Q: What does r2SCAN with hybrid band edges give for amorphous Hf0.7Si0.3O1.45N0.36 on GaN (remark: a learned potential made the glass)?
A: The valence band offset Ev(GaN) − Ev(Hf0.7Si0.3O1.45N0.36) is -0.006 eV.